Relaxed structures from a DFT study of these cases:
- a Si dangling bond (backed by three N) with added SH near the interface of Si3N4 on the polar faces of GaN
- a Si dangling bond (backed by three N) near the interface of Si3N4 on the polar faces of GaN

They can include metastable forms and reference structures, such as a clean host or a free molecule. Learned potentials proposed many of the starting structures, and made any amorphous part.

A periodic cell (Ga75H21N146SSi50, charge +2), relaxed in HSE06:
293
Lattice="11.4786 0 0 -0.4415 11.4701 0 -0.2932 -0.2245 23.9293" pbc="T T T"
H 7.418 10.205 0.002
N 10.208 1.222 0.467
N 0.064 6.621 0.545
N 9.272 4.377 0.707
N 6.264 4.907 0.746
N 1.729 0.425 0.83
N 7.05 1.942 0.791
N 3.905 2.695 0.823
N 0.842 3.567 0.839
N 3.112 5.754 0.823
N 2.213 8.839 0.815
N 10.58 9.626 0.784
N 4.336 11.055 0.755
N 8.353 7.337 0.932
N 5.322 8.057 0.87
N 7.478 10.376 0.992
Ga 8.787 2.477 1.289
Ga 9.28 10.955 1.347
Ga 6.574 0.231 1.41
Ga 0.454 1.667 1.371
Ga 11.02 4.861 1.442
Ga 4.896 6.237 1.372
Ga 1.772 7.062 1.39
Ga 10.169 7.842 1.368
Ga 0.88 10.179 1.384
Ga 3.419 0.864 1.451
Ga 5.746 3.108 1.46
Ga 2.631 3.99 1.495
Ga 7.95 5.543 1.486
Ga 3.964 9.316 1.489
Ga 7.054 8.6 1.564
N 0.396 1.736 3.333
N 8.833 2.493 3.278
N 11.011 4.821 3.347
N 4.844 6.285 3.316
N 1.743 7.061 3.325
N 10.147 7.837 3.316
N 0.851 10.11 3.349
N 9.258 10.93 3.307
N 6.569 0.178 3.369
N 3.51 0.937 3.392
N 5.692 3.241 3.381
N 2.619 4.005 3.393
N 7.918 5.538 3.388
N 3.944 9.345 3.397
N 7.037 8.596 3.458
Ga 1.718 0.438 3.993
Ga 10.131 1.227 4.005
Ga 7.052 1.967 3.972
Ga 3.939 2.713 4.042
Ga 0.839 3.499 4.012
Ga 9.25 4.253 4.002
Ga 6.143 5.014 4.021
Ga 3.07 5.796 4.009
Ga -0.019 6.59 4.027
Ga 8.389 7.328 4.031
Ga 5.263 8.065 4.044
Ga 2.158 8.856 4.019
Ga 10.568 9.64 3.988
Ga 7.486 10.416 4.01
Ga 4.383 11.144 4.049
N 7.028 1.98 5.928
N 9.237 4.271 5.937
N 6.132 5.032 5.949
N 3.045 5.803 5.942
N 10.55 9.645 5.935
N 1.708 0.453 5.953
N 10.116 1.222 5.955
N 3.92 2.74 5.973
N 0.835 3.508 5.95
N -0.041 6.581 5.957
N 8.365 7.341 5.958
N 5.244 8.083 5.968
N 2.148 8.868 5.954
N 7.472 10.41 5.952
N 4.363 11.154 5.984
Ga 6.577 0.202 6.602
Ga 3.465 0.958 6.621
Ga 0.401 1.728 6.629
Ga 8.782 2.487 6.592
Ga 5.693 3.24 6.592
Ga 2.597 4.019 6.609
Ga 11.001 4.787 6.597
Ga 7.903 5.551 6.567
Ga 4.806 6.298 6.607
Ga 1.73 7.086 6.601
Ga 10.122 7.877 6.606
Ga 7.02 8.621 6.574
Ga 3.913 9.365 6.603
Ga 0.827 10.149 6.623
Ga 9.233 10.909 6.613
N 8.762 2.501 8.535
N 5.67 3.242 8.534
N 10.996 4.797 8.539
N 7.882 5.57 8.495
N 4.789 6.294 8.541
N 1.718 7.095 8.532
N 10.111 7.91 8.546
N 6.996 8.632 8.51
N 3.892 9.36 8.537
N 6.551 0.199 8.555
N 3.449 0.973 8.568
N 0.393 1.734 8.593
N 2.58 4.026 8.555
N 0.82 10.156 8.586
N 9.217 10.915 8.566
Ga 9.206 4.306 9.126
Ga -0.055 6.609 9.14
Ga 8.333 7.361 9.116
Ga 5.233 8.09 9.135
Ga 10.089 1.234 9.195
Ga 6.995 1.985 9.185
Ga 3.9 2.757 9.211
Ga 0.834 3.522 9.241
Ga 6.129 5.022 9.152
Ga 3.011 5.808 9.199
Ga 2.133 8.867 9.221
Ga 7.445 10.401 9.182
Ga 4.319 11.145 9.165
Ga 1.71 0.45 9.281
Ga 10.547 9.686 9.281
N 9.184 4.352 11.046
N 8.326 7.392 11.028
N 10.054 1.258 11.133
N 6.981 1.976 11.149
N 6.126 4.998 11.096
N 2.985 5.818 11.139
N -0.079 6.65 11.055
N 5.227 8.062 11.068
N 7.418 10.405 11.148
N 4.264 11.104 11.097
N 3.883 2.774 11.165
N 0.812 3.544 11.231
N 2.123 8.85 11.178
N 1.71 0.446 11.263
N 10.538 9.757 11.31
Ga 10.942 4.883 11.645
Ga 6.464 0.168 11.694
Ga 8.761 2.578 11.694
Ga 7.854 5.636 11.698
Ga 4.78 6.264 11.686
Ga 10.069 7.913 11.726
Ga 6.979 8.6 11.694
Ga 3.911 9.296 11.735
Ga 3.486 0.979 11.841
Ga 0.341 1.729 11.844
Ga 5.655 3.235 11.764
Ga 1.652 7.067 11.813
Ga 2.583 4.069 11.911
Ga 9.112 11.016 11.853
Ga 0.903 10.126 12.002
H 3.794 1.161 13.444
H 0.203 1.541 13.39
N 6.066 0.01 13.52
N 8.917 2.972 13.55
N 10.756 5.222 13.577
N 8.041 5.788 13.614
N 4.971 6.113 13.581
N 9.945 7.839 13.625
N 6.935 8.289 13.584
N 1.344 7.163 13.734
N 4 8.702 13.728
N 2.901 4.294 13.797
N 8.984 0.029 13.932
N 5.531 3.152 13.855
H -0.054 4.564 13.998
N 1.49 9.86 13.971
H 6.496 3.399 14.096
Si 9.114 4.596 14.066
Si 8.35 7.424 14.132
H 4.22 9.634 14.107
Si 5.439 7.623 14.167
Si 4.51 4.664 14.332
Si -0.274 6.857 14.254
H 0.399 2.691 14.441
Si 5.529 1.34 14.523
Si 2.314 8.384 14.459
H 9.274 11.006 14.49
Si 6.914 11.2 14.593
Si 8.778 1.738 14.705
N 0.504 3.421 15.15
N 7.192 1.39 15.257
Si 2.127 3.93 15.263
Si 0.821 10.638 15.271
N 1.462 0.844 15.546
N 9.165 4.37 15.739
N 10.596 10.708 15.703
N 8.407 7.85 15.845
N 4.595 0.48 15.867
N 10.021 1.877 15.938
N 3.31 2.781 15.869
N 5.621 7.664 15.882
N 6.53 10.178 15.882
N -0.46 6.786 16.013
Si 10.561 3.493 16.146
N 4.671 4.859 16.065
N 2.716 8.095 16.148
Si -0.161 0.86 16.299
Si 2.978 1.211 16.286
H 8.994 5.156 16.349
N 1.908 5.256 16.428
Si 6.977 8.595 16.397
Si 4.297 7.984 16.846
Si 4.518 3.37 16.949
Si 9.724 7.575 16.906
N 1.192 10.076 16.921
Si 5.217 10.873 16.853
H 6.363 2.03 16.969
Si 0.45 5.789 17.142
Si 3.422 5.414 17.179
Si -0.464 10.246 17.317
N 4.175 9.618 17.484
N 5.654 2.341 17.642
N 11.046 4.184 17.614
Si 2.437 9.207 17.57
N 2.588 1.406 17.946
H 6.705 5.859 17.939
N 10.206 8.941 17.937
N 11.219 0.393 18.038
N 3.978 6.756 18.043
N 6.821 0.112 18.115
N 9.295 6.409 18.099
N 7.041 8.78 18.111
N 3.576 4.065 18.245
H 2.049 0.672 18.378
H 8.835 2.135 18.571
N 0.485 6.815 18.554
Si 7.335 10.361 18.84
Si 7.845 5.907 18.87
Si 5.845 1.241 19.038
Si 2.719 2.78 18.955
Si 10.119 3.941 19.054
N 2.046 8.881 19.306
N 9.433 2.222 19.404
N 8.444 4.394 19.387
Si 10.478 6.529 19.354
Si 10.321 0.66 19.517
N 8.932 10.67 19.547
Si 10.067 9.3 19.646
Si 6.46 8.143 19.659
Si 4.046 6.466 19.751
N 4.947 -0.062 19.897
Si 1.442 7.355 19.915
N 1.334 3.082 19.979
N 3.894 2.358 20.122
N 10.949 5.018 20.088
N 4.811 8.037 20.145
N 6.417 2.461 20.203
N 2.41 5.966 20.212
N 7.455 6.889 20.228
N 9.856 7.778 20.329
N 6.619 9.768 20.284
N 2.153 0.359 20.481
Si 7.84 3.264 20.489
N 5.096 5.242 20.504
Si 1.134 4.719 20.604
N -0.046 9.915 20.567
Si 1.707 10.096 20.559
Si 5.017 3.46 20.705
Si 4.756 9.763 20.746
Si 3.793 0.771 20.773
Si 1.161 1.634 21.047
H -0.407 10.691 21.129
N 11.015 0.946 21.169
Si 8.636 7.378 21.464
N 0.636 7.428 21.585
H 0.087 8.284 21.576
N 3.117 9.858 21.641
Si 7.243 10.099 21.88
S 5.437 6.082 22.048
N 8.391 0.303 22.178
N 7.627 3.847 22.152
N 0.828 4.877 22.337
N 8.179 8.756 22.319
N 4.761 3.381 22.417
N 9.531 6.007 22.376
N 5.518 10.13 22.357
N 4.064 0.855 22.455
N 1.767 2.332 22.522
N 10.266 3.015 22.547
Si 9.866 1.233 22.565
Si -0.182 6.258 22.645
H 7.641 0.78 22.694
Si 9.121 4.34 22.878
Si 4.038 10.762 22.928
Si 3.514 2.326 23.03
Si 0.484 3.369 23.047
Si 6.059 4.317 22.98
H 2.78 5.498 23.732
H 1.962 8.621 23.724
H 10.202 9.389 23.696
H 5.075 7.932 23.784
H 8.006 7.248 23.851

A periodic cell (Ga75H21N146SSi50, charge +1, net moment 1 μB), relaxed in HSE06:
293
Lattice="11.4786 0 0 -0.4415 11.4701 0 -0.2932 -0.2245 23.9293" pbc="T T T"
H 5.328 8.127 0.017
H 7.278 10.251 0.029
N 10.168 1.239 0.442
N 0.036 6.63 0.527
N 9.177 4.411 0.675
N 6.995 1.969 0.812
N 3.839 2.709 0.828
N 0.766 3.572 0.821
N 6.124 4.987 0.758
N 10.545 9.637 0.792
N 4.309 11.082 0.769
N 1.691 0.432 0.862
N 3.083 5.79 0.868
N 8.306 7.368 0.938
N 2.177 8.861 0.851
N 5.282 8.109 1.038
N 7.431 10.403 1.014
Ga 8.742 2.5 1.249
Ga 10.139 7.841 1.349
Ga 9.241 10.978 1.32
Ga 6.536 0.265 1.437
Ga 0.41 1.684 1.356
Ga 5.688 3.163 1.418
Ga 10.951 4.877 1.405
Ga 1.782 7.034 1.368
Ga 0.843 10.183 1.399
Ga 3.382 0.894 1.455
Ga 2.587 4.085 1.454
Ga 7.848 5.57 1.455
Ga 4.772 6.279 1.494
Ga 3.916 9.358 1.539
Ga 7.026 8.631 1.619
N 0.36 1.744 3.335
N 8.8 2.505 3.268
N 10.969 4.832 3.329
N 10.112 7.844 3.315
N 9.225 10.94 3.302
N 6.537 0.193 3.398
N 3.481 0.949 3.407
N 5.655 3.262 3.373
N 2.573 4.006 3.398
N 7.874 5.55 3.378
N 4.815 6.31 3.434
N 1.699 7.085 3.352
N 0.816 10.121 3.371
N 7.019 8.617 3.514
N 3.905 9.372 3.452
Ga 1.685 0.451 3.983
Ga 10.097 1.239 3.989
Ga 7.016 1.992 3.953
Ga 3.9 2.735 4.028
Ga 0.805 3.51 3.991
Ga 9.213 4.267 3.976
Ga 6.112 5.022 4.038
Ga 3.019 5.802 4.002
Ga -0.049 6.598 4.014
Ga 8.363 7.329 4.032
Ga 2.119 8.86 4.035
Ga 10.531 9.646 3.979
Ga 7.464 10.437 4.023
Ga 5.234 8.091 4.078
Ga 4.35 11.164 4.07
N 7.008 1.983 5.929
N 9.217 4.271 5.931
N 10.528 9.642 5.94
N 1.69 0.453 5.96
N 10.095 1.22 5.954
N 3.902 2.74 5.981
N 0.812 3.508 5.951
N 6.119 5.027 5.976
N 3.021 5.799 5.962
N -0.063 6.577 5.963
N 8.348 7.336 5.971
N 5.228 8.091 6.011
N 2.128 8.867 5.982
N 7.457 10.415 5.973
N 4.346 11.158 6.012
Ga 6.562 0.207 6.604
Ga 3.445 0.96 6.62
Ga 0.381 1.727 6.614
Ga 8.765 2.488 6.578
Ga 5.675 3.236 6.591
Ga 2.576 4.017 6.601
Ga 10.98 4.784 6.584
Ga 7.889 5.546 6.569
Ga 4.785 6.294 6.605
Ga 1.711 7.079 6.601
Ga 10.107 7.873 6.603
Ga 7.008 8.621 6.58
Ga 3.894 9.367 6.616
Ga 0.808 10.147 6.618
Ga 9.22 10.909 6.61
N 8.76 2.49 8.535
N 5.668 3.229 8.548
N 10.991 4.783 8.541
N 7.88 5.557 8.508
N 1.718 7.077 8.546
N 6.997 8.619 8.526
N 6.549 0.187 8.566
N 3.445 0.956 8.579
N 0.389 1.719 8.592
N 2.578 4.009 8.567
N 4.787 6.279 8.558
N 10.111 7.895 8.554
N 3.892 9.348 8.557
N 0.817 10.14 8.592
N 9.216 10.902 8.572
Ga 9.205 4.291 9.122
Ga -0.055 6.592 9.136
Ga 8.335 7.347 9.118
Ga 5.235 8.075 9.14
Ga 10.087 1.22 9.187
Ga 6.997 1.971 9.18
Ga 3.901 2.735 9.202
Ga 0.827 3.504 9.224
Ga 6.129 5.01 9.155
Ga 3.014 5.791 9.197
Ga 2.133 8.851 9.218
Ga 7.446 10.389 9.184
Ga 4.32 11.131 9.172
Ga 1.704 0.432 9.276
Ga 10.546 9.671 9.278
N 9.199 4.329 11.048
N 8.342 7.367 11.035
N 10.064 1.234 11.131
N 6.141 4.976 11.116
N -0.06 6.623 11.058
N 5.242 8.031 11.082
N 4.28 11.076 11.111
N 6.995 1.953 11.151
N 3.903 2.736 11.174
N 0.827 3.517 11.234
N 3.007 5.783 11.167
N 2.144 8.816 11.18
N 7.431 10.382 11.156
N 1.713 0.413 11.26
N 10.552 9.73 11.313
Ga 10.955 4.859 11.645
Ga 6.48 0.146 11.7
Ga 8.776 2.554 11.69
Ga 7.878 5.614 11.708
Ga 4.805 6.241 11.707
Ga 10.087 7.887 11.723
Ga 6.997 8.576 11.699
Ga 3.928 9.267 11.745
Ga 0.349 1.696 11.841
Ga 5.676 3.207 11.754
Ga 2.608 4.018 11.841
Ga 1.667 7.044 11.813
Ga 3.487 0.932 11.856
Ga 9.13 10.989 11.854
Ga 0.922 10.087 11.998
H 3.726 1.104 13.435
H 0.212 1.547 13.39
N 6.124 0.013 13.536
N 8.934 2.943 13.543
N 10.782 5.185 13.579
N 8.069 5.76 13.629
N 4.981 6.089 13.621
N 9.993 7.797 13.619
N 6.973 8.257 13.589
N 1.414 7.071 13.749
N 4.05 8.661 13.745
N 2.997 4.243 13.847
N 9.041 -0.012 13.927
N 5.598 3.125 13.889
H -0.036 4.52 13.998
N 1.548 9.768 13.954
H 6.583 3.359 14.065
Si 9.142 4.561 14.074
Si 8.396 7.401 14.143
H 4.247 9.595 14.132
Si 5.487 7.61 14.206
Si -0.23 6.817 14.259
Si 4.653 4.638 14.419
H 0.474 2.672 14.467
Si 2.38 8.308 14.491
H 9.337 10.965 14.479
Si 5.65 1.325 14.578
Si 6.977 11.168 14.604
Si 8.856 1.704 14.701
N 0.549 3.42 15.161
Si 0.896 10.579 15.24
N 7.282 1.361 15.282
Si 2.135 3.952 15.358
N 1.533 0.794 15.465
N 9.192 4.319 15.742
N 10.677 10.648 15.668
N 3.346 2.78 15.801
N 8.468 7.853 15.841
N 4.666 0.494 15.872
N 10.12 1.837 15.888
N 5.693 7.64 15.912
N 6.579 10.167 15.898
N -0.401 6.779 16.004
N 4.734 4.831 16.128
Si 3.028 1.18 16.224
Si 10.599 3.462 16.177
N 2.806 8.018 16.177
Si -0.086 0.802 16.265
H 9.026 5.108 16.352
N 1.957 5.286 16.432
Si 7.042 8.59 16.421
Si 9.798 7.584 16.894
Si 4.382 7.919 16.921
N 1.291 10.026 16.877
Si 5.277 10.868 16.898
Si 4.547 3.339 16.994
H 6.429 2.055 17.064
Si 0.471 5.766 17.161
Si 3.458 5.402 17.253
Si -0.359 10.2 17.29
N 4.238 9.59 17.483
N 11.069 4.219 17.607
Si 2.511 9.161 17.584
N 5.687 2.341 17.706
H 6.806 6.053 17.83
N 2.592 1.37 17.867
N 10.301 8.918 17.924
N -0.12 0.325 17.986
N 6.848 0.123 18.145
N 9.389 6.433 18.084
N 4.077 6.697 18.133
N 7.126 8.796 18.122
H 2.024 0.624 18.243
N 3.48 3.97 18.176
N 0.572 6.768 18.571
H 8.7 2.154 18.797
Si 7.917 5.995 18.793
Si 2.675 2.701 18.933
Si 7.393 10.386 18.853
Si 10.06 3.897 19.046
Si 5.903 1.259 19.143
N 9.665 2.217 19.099
N 8.36 4.434 19.342
N 2.102 8.84 19.308
Si 10.384 0.696 19.406
Si 10.551 6.517 19.376
N 8.999 10.692 19.472
Si 10.109 9.302 19.626
Si 6.525 8.168 19.666
N 4.985 -0.086 19.927
Si 4.299 6.294 19.916
Si 1.59 7.259 19.905
N 1.314 3.018 19.96
N 3.846 2.247 20.075
N 5.448 4.827 20.081
N 10.935 4.981 20.065
N 4.903 8.024 20.125
N 2.529 5.835 20.204
N 7.472 6.875 20.236
N 9.879 7.781 20.309
N 6.68 9.784 20.294
N 6.437 2.443 20.354
Si 7.095 4.042 20.409
N 2.138 0.311 20.467
Si 1.13 4.655 20.592
N -0.024 9.883 20.576
Si 1.72 10.052 20.553
Si 4.923 3.31 20.725
Si 3.773 0.693 20.783
Si 4.802 9.746 20.762
Si 1.135 1.587 21.043
N 10.996 0.934 21.13
H -0.379 10.695 21.095
N 0.693 7.354 21.528
Si 8.676 7.381 21.462
H 0.159 8.222 21.49
N 3.146 9.873 21.637
Si 7.266 10.098 21.906
N 8.377 0.281 22.148
N 7.325 4.347 22.165
N 0.778 4.824 22.307
N 9.536 6.026 22.347
N 8.194 8.744 22.325
N 4.541 3.529 22.389
S 4.727 6.466 22.386
N 5.535 10.145 22.373
H 7.572 0.825 22.473
N 4.049 0.893 22.462
Si 9.809 1.257 22.499
N 1.67 2.287 22.529
N 10.106 3.036 22.514
Si -0.172 6.229 22.625
Si 8.954 4.406 22.832
Si 4.052 10.793 22.942
Si 3.415 2.354 23.039
Si 0.374 3.349 23.028
Si 5.752 4.635 22.951
H 3.644 6.001 23.128
H 10.185 9.399 23.702
H 1.95 8.651 23.762
H 7.948 7.325 23.861

A periodic cell (Ga75H21N146SSi50), relaxed in HSE06:
293
Lattice="11.4786 0 0 -0.4415 11.4701 0 -0.2932 -0.2245 23.9293" pbc="T T T"
H 5.326 8.123 0.021
H 7.274 10.258 0.029
N 10.165 1.237 0.444
N 0.033 6.629 0.528
N 9.175 4.41 0.677
N 6.993 1.968 0.816
N 3.836 2.708 0.828
N 0.764 3.571 0.822
N 6.124 4.984 0.762
N 10.542 9.637 0.793
N 4.308 11.079 0.77
N 1.689 0.431 0.865
N 3.08 5.789 0.876
N 8.304 7.368 0.938
N 2.175 8.86 0.852
N 5.279 8.11 1.042
N 7.43 10.403 1.015
Ga 8.741 2.5 1.25
Ga 10.138 7.841 1.35
Ga 9.239 10.979 1.322
Ga 6.533 0.264 1.438
Ga 0.407 1.684 1.357
Ga 5.686 3.163 1.418
Ga 10.949 4.877 1.405
Ga 1.779 7.034 1.37
Ga 0.841 10.183 1.401
Ga 3.382 0.894 1.454
Ga 2.585 4.083 1.454
Ga 7.846 5.569 1.455
Ga 4.771 6.278 1.492
Ga 3.913 9.358 1.541
Ga 7.025 8.632 1.619
N 0.358 1.746 3.336
N 8.799 2.507 3.269
N 10.967 4.835 3.329
N 10.11 7.846 3.315
N 9.223 10.943 3.303
N 6.535 0.194 3.4
N 3.479 0.95 3.406
N 5.653 3.263 3.373
N 2.571 4.007 3.398
N 7.873 5.553 3.378
N 4.815 6.312 3.433
N 1.696 7.088 3.353
N 0.814 10.123 3.373
N 7.018 8.619 3.513
N 3.903 9.374 3.454
Ga 1.684 0.453 3.987
Ga 10.095 1.241 3.993
Ga 7.014 1.994 3.956
Ga 3.899 2.737 4.03
Ga 0.803 3.513 3.994
Ga 9.212 4.269 3.979
Ga 6.11 5.024 4.04
Ga 3.018 5.804 4.003
Ga -0.051 6.6 4.017
Ga 8.361 7.332 4.035
Ga 2.117 8.863 4.039
Ga 10.53 9.648 3.983
Ga 7.462 10.439 4.026
Ga 5.233 8.093 4.08
Ga 4.348 11.167 4.073
N 7.007 1.988 5.929
N 0.81 3.512 5.949
N 9.216 4.275 5.931
N 10.527 9.647 5.941
N 1.688 0.458 5.961
N 10.094 1.225 5.956
N 3.901 2.745 5.978
N 6.118 5.031 5.974
N 3.019 5.804 5.959
N -0.065 6.582 5.963
N 8.347 7.341 5.972
N 5.228 8.096 6.009
N 2.127 8.873 5.982
N 7.456 10.42 5.974
N 4.345 11.164 6.012
Ga 6.561 0.212 6.61
Ga 3.445 0.968 6.627
Ga 0.381 1.733 6.623
Ga 8.763 2.493 6.585
Ga 5.673 3.241 6.597
Ga 2.575 4.022 6.607
Ga 10.98 4.788 6.591
Ga 7.888 5.55 6.574
Ga 4.785 6.299 6.609
Ga 1.71 7.084 6.604
Ga 10.106 7.877 6.609
Ga 7.007 8.626 6.585
Ga 3.893 9.373 6.621
Ga 0.807 10.153 6.625
Ga 9.218 10.914 6.617
N 8.758 2.497 8.537
N 5.666 3.235 8.546
N 10.992 4.789 8.542
N 7.88 5.563 8.508
N 1.716 7.086 8.542
N 6.997 8.627 8.527
N 6.548 0.195 8.568
N 3.445 0.966 8.58
N 0.389 1.728 8.594
N 2.577 4.017 8.561
N 4.788 6.287 8.553
N 10.11 7.903 8.556
N 3.891 9.356 8.557
N 0.816 10.148 8.594
N 9.215 10.908 8.575
Ga 9.206 4.298 9.13
Ga -0.054 6.598 9.143
Ga 8.334 7.353 9.125
Ga 5.234 8.081 9.146
Ga 10.086 1.228 9.194
Ga 6.993 1.98 9.191
Ga 3.897 2.749 9.221
Ga 0.833 3.513 9.242
Ga 6.127 5.015 9.162
Ga 3.013 5.798 9.205
Ga 2.133 8.858 9.226
Ga 7.444 10.397 9.194
Ga 4.317 11.14 9.181
Ga 1.705 0.442 9.284
Ga 10.546 9.679 9.289
N 8.342 7.374 11.038
N 10.062 1.241 11.132
N 9.2 4.337 11.052
N 6.141 4.98 11.111
N 3.005 5.8 11.149
N -0.06 6.63 11.06
N 5.244 8.042 11.081
N 4.277 11.088 11.114
N 6.992 1.962 11.155
N 3.896 2.755 11.173
N 0.829 3.526 11.236
N 2.145 8.829 11.18
N 7.428 10.392 11.161
N 1.715 0.423 11.261
N 10.553 9.74 11.318
Ga 6.475 0.158 11.712
Ga 8.774 2.562 11.696
Ga 10.961 4.863 11.654
Ga 7.872 5.619 11.715
Ga 4.798 6.246 11.712
Ga 10.09 7.893 11.73
Ga 6.996 8.582 11.707
Ga 0.352 1.709 11.845
Ga 5.665 3.215 11.779
Ga 1.673 7.048 11.819
Ga 3.93 9.277 11.754
Ga 3.487 0.959 11.862
Ga 2.604 4.05 11.926
Ga 9.127 11 11.865
Ga 0.929 10.1 12.008
H 3.734 1.11 13.444
H 0.208 1.517 13.387
N 6.105 0.017 13.543
N 8.948 2.945 13.545
N 10.796 5.19 13.585
N 8.085 5.764 13.628
N 5.014 6.086 13.607
N 9.992 7.806 13.623
N 6.978 8.263 13.594
N 1.394 7.122 13.739
N 4.056 8.666 13.744
N 2.944 4.274 13.802
N 9.025 -0.004 13.931
N 5.573 3.126 13.872
H -0.016 4.528 14.009
N 1.566 9.802 13.954
H 6.542 3.381 14.093
Si 9.155 4.565 14.076
Si 8.398 7.404 14.144
H 4.26 9.597 14.134
Si 5.492 7.594 14.2
Si -0.225 6.827 14.26
Si 4.546 4.638 14.366
H 0.454 2.65 14.461
Si 2.381 8.324 14.483
H 9.319 10.971 14.484
Si 5.607 1.337 14.582
Si 6.958 11.183 14.611
Si 8.841 1.713 14.709
N 0.554 3.391 15.156
Si 0.896 10.588 15.246
N 7.262 1.373 15.281
Si 2.175 3.905 15.274
N 1.525 0.795 15.494
N 9.203 4.314 15.74
N 10.673 10.642 15.669
N 3.367 2.731 15.837
N 8.468 7.851 15.844
N 4.66 0.462 15.892
N 10.105 1.829 15.902
N 5.694 7.638 15.91
N 6.581 10.169 15.902
N -0.401 6.774 16.005
N 4.692 4.822 16.095
Si 10.613 3.451 16.168
N 2.803 8.021 16.17
Si -0.092 0.799 16.27
Si 3.023 1.168 16.267
H 9.042 5.099 16.355
N 1.943 5.244 16.407
Si 7.04 8.589 16.416
Si 9.799 7.575 16.891
Si 4.376 7.903 16.913
N 1.287 10.016 16.881
Si 5.27 10.855 16.9
Si 4.526 3.328 16.981
H 6.41 2.045 17.059
Si 0.482 5.742 17.144
Si 3.434 5.38 17.222
Si -0.363 10.192 17.288
N 4.241 9.571 17.497
N 11.061 4.207 17.608
Si 2.511 9.152 17.581
N 5.683 2.343 17.713
H 6.797 6.049 17.834
N 2.588 1.334 17.912
N 10.3 8.909 17.927
N -0.135 0.312 17.992
N 6.85 0.115 18.15
N 9.383 6.426 18.082
N 4.054 6.679 18.116
N 7.126 8.79 18.122
N 3.483 3.975 18.196
H 2.043 0.59 18.317
N 0.574 6.749 18.566
H 8.731 2.135 18.696
Si 7.913 5.988 18.791
Si 2.67 2.703 18.93
Si 7.391 10.376 18.855
Si 10.057 3.886 19.042
Si 5.909 1.259 19.135
N 9.653 2.205 19.113
N 8.354 4.427 19.339
N 2.096 8.832 19.311
Si 10.377 0.685 19.409
Si 10.551 6.506 19.364
N 8.995 10.679 19.484
Si 10.108 9.292 19.626
Si 6.519 8.158 19.66
N 4.982 -0.084 19.931
Si 4.287 6.28 19.879
Si 1.587 7.25 19.901
N 1.301 3.011 19.962
N 3.818 2.256 20.105
N 5.446 4.827 20.086
N 10.926 4.972 20.067
N 4.896 8.01 20.116
N 2.526 5.832 20.216
N 7.471 6.87 20.236
N 9.881 7.769 20.306
N 6.671 9.772 20.294
N 6.425 2.439 20.361
Si 7.089 4.034 20.405
N 2.134 0.298 20.491
Si 1.124 4.648 20.588
N -0.028 9.874 20.583
Si 1.717 10.041 20.56
Si 4.913 3.311 20.726
Si 3.77 0.696 20.786
Si 4.799 9.739 20.757
Si 1.133 1.584 21.044
N 10.992 0.93 21.134
H -0.383 10.687 21.099
N 0.69 7.35 21.531
Si 8.676 7.375 21.457
H 0.154 8.216 21.49
N 3.146 9.859 21.642
Si 7.263 10.089 21.902
N 8.374 0.273 22.152
N 7.324 4.34 22.166
N 0.773 4.82 22.307
N 8.196 8.738 22.323
N 4.542 3.529 22.397
N 9.533 6.022 22.351
S 4.745 6.469 22.392
N 5.535 10.136 22.374
H 7.566 0.819 22.465
N 4.048 0.887 22.467
Si 9.805 1.253 22.496
N 1.666 2.284 22.534
N 10.103 3.032 22.517
Si -0.175 6.226 22.622
Si 8.952 4.403 22.831
Si 4.052 10.786 22.94
Si 3.415 2.352 23.036
Si 0.371 3.345 23.028
Si 5.752 4.636 22.951
H 3.662 6.011 23.128
H 10.182 9.399 23.703
H 1.948 8.651 23.763
H 7.948 7.325 23.861
